Calculations on Pb4SbBr5 (C2/m) with DFT-HSE06 yield a ρ_calc of 5.832 g/cm3, a mean nearest-neighbor separation of 3.073 Å, an a-axis lattice constant of 19.90 Å, a unit-cell parameter b of 4.533 Å, a c of 8.977 Å and a conventional-cell β of 108.3 °.